DFT results

r2SCAN gives Hf3Ni4As4 (space group I-42m) a conduction-band effective mass of 0.60 m_e.
r2SCAN+U predicts that triclinic FeHgHF6 (space group P1) has an electron DOS mass mde of 0.83 m_e, a 300 K effective density of conduction-band states NC of 1.9e+19 cm⁻³, an energy distance to the next-lowest conduction band with the same spin orientation of 0.24 eV, an effective hole mass of 4.1 m_e, a valence-band density-of-states effective mass of 6.4 m_e and an effective density of states at the valence band edge at 300 K of 4.1e+20 cm⁻³.
r2SCAN predicts that tetragonal Rh5TiP (space group P4/mmm) has a rigidity modulus of 117 GPa, a Young's modulus (Y) of 304 GPa, a Poisson's ratio of 0.30, a crystal density of 10.1 g/cm3, a bulk modulus (K) of 248 GPa and a universal elastic anisotropy index of 0.28.
r2SCAN+rVV10 predicts that monoclinic UAc2Cs3S6 (space group C2/m) has an electron DOS mass mde of 1.2 m_e, a 300 K effective density of conduction-band states NC of 3.1e+19 cm⁻³, an energy distance to the next-lowest conduction band with the same spin orientation of 0.00 eV, an effective hole mass of 39 m_e, a valence-band density-of-states effective mass of 13 m_e and an effective density of states at the valence band edge at 300 K of 1.2e+21 cm⁻³.